Calculated properties

[r²SCAN+rVV10] PuAgNaCl₅ (No. 15): absolute local spin moment on Pu including SOC = 4.54 μB, net spin moment with SOC = 4.86 μB per formula unit
[r2SCAN] CrMoW (No. 107): absolute local spin moment on W including SOC = 0.23 μB, absolute local spin moment on Mo including SOC = 0.28 μB, absolute local spin moment on Cr including SOC = 0.63 μB
[r²SCAN+U] PuBaRb₂O₅ (No. 71): absolute local spin moment on Pu including SOC = 1.89 μB
[r²SCAN+rVV10] CeLa₃K₄Te₈ (No. 166): absolute local spin moment on Ce including SOC = 1.03 μB, net spin moment with SOC = 0.99 μB per formula unit
[r2SCAN] Pu₃NH₅ (No. 15): absolute local spin moment on N including SOC = 0.16 μB, absolute local spin moment on Pu including SOC = 4.02 μB
[r²SCAN+rVV10] Np₃NaRb₂S₈ (No. 7): absolute local spin moment on S including SOC = 0.10 μB, net spin moment with SOC = 7.64 μB per formula unit
[r2SCAN] PuLaCs₂O₆ (No. 225): absolute local spin moment on Pu including SOC = 1.11 μB
[r²SCAN+U] MnLaTeO₆ (No. 15): absolute local spin moment on Mn including SOC = 3.36 μB, net spin moment with SOC = 4.00 μB per formula unit
[r²SCAN+rVV10] CrSnSe3 (P21/m): absolute local spin moment on Cr including SOC = 2.98 μB
[r2SCAN] NpMnKO₆ (No. 149): absolute local spin moment on Mn including SOC = 2.42 μB
[r²SCAN+U] NpK₄O₅ (No. 2): absolute local spin moment on Np including SOC = 0.96 μB
[r2SCAN] Pt₇Ni₅ (No. 5): absolute local spin moment on Ni including SOC = 0.97 μB, net spin moment with SOC = 6.72 μB per formula unit
[r²SCAN+U] TaMnSr₂O₆ (No. 14): absolute local spin moment on Mn including SOC = 3.31 μB
[r2SCAN] Au₄AgTi (No. 47): absolute local spin moment on Ti including SOC = 0.66 μB, net spin moment with SOC = 0.85 μB per formula unit
[r2SCAN] PuGaPbO₅ (No. 15): absolute local spin moment on Pu including SOC = 2.55 μB, net spin moment with SOC = 2.84 μB per formula unit
[r2SCAN] Pt₂MoV (No. 65): absolute local spin moment on V including SOC = 1.31 μB, absolute local spin moment on Mo including SOC = 0.34 μB
[r2SCAN] RaAmP₂O₈ (No. 15): absolute local spin moment on Am including SOC = 4.58 μB, net spin moment with SOC = 4.83 μB per formula unit
[r²SCAN+rVV10] Pu₂Na₃Cl₈ (No. 12): absolute local spin moment on Pu including SOC = 4.92 μB, net spin moment with SOC = 10.73 μB per formula unit
[r2SCAN] NpPaLi₂S₄ (No. 10): absolute local spin moment on Pa including SOC = 1.01 μB, absolute local spin moment on Np including SOC = 3.54 μB
[r²SCAN+U] W₄LaO₁₂ (No. 229): absolute local spin moment on W including SOC = 0.19 μB, net spin moment with SOC = 1.42 μB per formula unit
[r²SCAN+U+rVV10] VHgCsBr₆ (No. 5): absolute local spin moment on V including SOC = 1.84 μB
[r²SCAN+U] CsPuNbO6 (Imma): absolute local spin moment on Pu including SOC = 1.96 μB
[r²SCAN+U] Cr2ReO6 (P42/mnm): absolute local spin moment on Cr including SOC = 2.43 μB, absolute local spin moment on Re including SOC = 0.56 μB, net spin moment with SOC = 6.97 μB per formula unit
[r2SCAN] HfTiZn2 (Fm-3m): absolute local spin moment on Ti including SOC = 0.38 μB
[r2SCAN] PaCoRbS₃ (No. 63): absolute local spin moment on Co including SOC = 1.71 μB, absolute local spin moment on Pa including SOC = 0.52 μB, net spin moment with SOC = 1.03 μB per formula unit
[r2SCAN] NpMnSr₂S₆ (No. 14): absolute local spin moment on Mn including SOC = 3.91 μB, absolute local spin moment on Np including SOC = 2.06 μB, net spin moment with SOC = 5.91 μB per formula unit
[r²SCAN+rVV10] AmAgRaS₃ (No. 12): absolute local spin moment on Am including SOC = 5.68 μB, net spin moment with SOC = 5.85 μB per formula unit
[r²SCAN+rVV10] MnK₂Sb₂Se₆ (No. 12): absolute local spin moment on Mn including SOC = 3.80 μB, net spin moment with SOC = 3.61 μB per formula unit
[r²SCAN+rVV10] BiCeOS₂ (No. 129): absolute local spin moment on Ce including SOC = 0.71 μB, net spin moment with SOC = 0.75 μB per formula unit
[r2SCAN] Zr₄Yb₂O₁₁ (No. 8): absolute local spin moment on Yb including SOC = 0.83 μB
[r2SCAN] PdSbF₆ (No. 225): absolute local spin moment on Pd including SOC = 1.03 μB, net spin moment with SOC = 1.01 μB per formula unit
[r²SCAN+U] UInNa₂Cl₈ (No. 10): absolute local spin moment on U including SOC = 2.58 μB, net spin moment with SOC = 2.90 μB per formula unit